| compound | space group | functional | remark | energy of mixing from Si3Ge3N8 and Hf3Ge3N8 in the R-3m structure [meV/atom] |
|---|---|---|---|---|
| HfSi₂Ge₃N₈ | C2/m | HSE06 hybrid DFT | doubtful: it includes the strain energy of another functional's geometry | 112.4 |
| Hf₂SiGe₃N₈ | C2/m | HSE06 hybrid DFT | doubtful: it includes the strain energy of another functional's geometry | 110.5 |